HSE gives the Ti_{Hf}-H_{i} complex in orthorhombic hafnia (HfO2) [Pca21, No. 29] (charge +2, spin 1/2, about C1 symmetry, nucleus: O with 1 Ti at 2.07 Å, 2 Hf at 2.16 to 2.31 Å and 1 O at 2.23 Å, with the most spin) (remark: the electron may be partly the host's own) a principal component of A(¹⁷O) with the smallest absolute value of 21.4 MHz, an oxygen-17 hyperfine interaction tensor eigenvalue with the middle absolute value of 23.2 MHz, a largest-magnitude principal value of the ¹⁷O hyperfine tensor of -229 MHz and a core-polarization contribution to the ¹⁷O isotropic hyperfine coupling constant of 72.9 MHz.